Computed values

- TiNbAuAl intermetallic [Pmmm]: r2SCAN PDOS(E_F) of titanium 3d orbitals per eV per atom of Ti 0.92, PDOS(E_F) of niobium 4d orbitals per eV per atom of Nb 1.07, PDOS(E_F) of gold 5d orbitals per eV per atom of Au 0.17, PDOS(E_F) of aluminum 3p orbitals per eV per atom of Al 0.32
- Ca2Zn3Ga4Sn intermetallic [P-4m2]: r2SCAN PDOS(E_F) of calcium 3d orbitals per eV per atom of Ca 0.20, PDOS(E_F) of zinc 3d orbitals per eV per atom of Zn 0.008, PDOS(E_F) of gallium 4s orbitals per eV per atom of Ga 0.037, PDOS(E_F) of gallium 4p orbitals per eV per atom of Ga 0.23, PDOS(E_F) of tin 5s orbitals per eV per atom of Sn 0.034, PDOS(E_F) of tin 5p orbitals per eV per atom of Sn 0.10
- CoNiSb [P4/nmm]: r2SCAN PDOS(E_F) of nickel 3d orbitals per eV per atom of Ni 1.18, PDOS(E_F) of cobalt 3d orbitals per eV per atom of Co 1.11, PDOS(E_F) of antimony 5s orbitals per eV per atom of Sb 0.039, PDOS(E_F) of antimony 5p orbitals per eV per atom of Sb 0.51
- titanium tantalum vanadium boride (TiTa2V2B6) [Cmmm]: r2SCAN PDOS(E_F) of titanium 3d orbitals per eV per atom of Ti 0.28, PDOS(E_F) of tantalum 5d orbitals per eV per atom of Ta 0.22, PDOS(E_F) of vanadium 3d orbitals per eV per atom of V 0.60, PDOS(E_F) of boron 2p orbitals per eV per atom of B 0.037